First-principles data

Cl2Cs2F4Hf (space group C2/m)
functional: hybrid DFT (HSE06)
a-axis length: 13.26 Å
b lattice parameter: 6.550 Å
c: 5.538 Å

PdNi3 (space group R-3m)
functional: DFT (r2SCAN)
lowest zone-center optical phonon frequency (negative if imaginary): 79.10 cm^-1

PtB, (11-20) film, about 9 Å thick, with Ni for the outermost Pt
functional: DFT (r2SCAN)
DOS within ~0.2 eV of EF: 0.198 states/eV per atom

BrI (space group Cmcm)
functional: rev-vdW-DF2
remark: doubtful: it relaxed to a cell whose proportions differ from the given one's by over 8%
bulk modulus K: 12 GPa

GeLaMg2Sn, (100)-oriented slab, thickness ≈ 9 Å, Cd substituted for the outermost Mg
functional: DFT (r2SCAN)
remark: doubtful
DOS within ~0.2 eV of EF: 0.314 states/eV per atom

W3VS5Se3 (space group P3m1), neutral S-on-Se antisite (site 3 of 3), 36-atom cell
functional: r2SCAN+D3(BJ)
DOS within ~0.4 eV of EF: 0.101 states/eV per atom
spin polarization near the Fermi level: -41.19 %
total magnetic moment per cell: 2.905 μB
maximum spin magnetic moment on a single atom: 0.971 μB

Pb4SbSe2Sn4Te5 (space group Cm), short dopant–dopant distance
functional: hybrid DFT (HSE06)
calculated E_LUMO − E_HOMO: 0.000 eV

In2Ga4As5Sb (space group Pm), Fe substituting for Ga (site 1 of 4), 1 in 8
functional: DFT-PBEsol
remark: doubtful: the moment doesn't fit the electron count, so bands are partly filled on this k-mesh
total magnetic moment per cell: 3.651 μB
maximum spin magnetic moment on a single atom: 2.868 μB

CaLa2Zn (space group Immm)
functional: HSE03
calculated band gap Eg: 0.00 eV

AsCaO8PSr2 (space group R3m)
functional: MACE-MPA-0 (machine-learned potential)
remark: doubtful: the cell and its end members may not have kept one structure
enthalpy of mixing ΔH_mix from the R-3m end members Sr2CaP2O8 and Sr2CaAs2O8: 5.419 meV/atom

HfMoSi4 (space group P4/mmm), (110)-oriented surface, 9.1 Å thick film
functional: WC
work function φ: 4.24 eV

In3La2Te6Y (space group C2/m), (010)-oriented surface, 13.3 Å thick film
functional: hybrid DFT (HSE06)
ionization potential (IP): 3.92 eV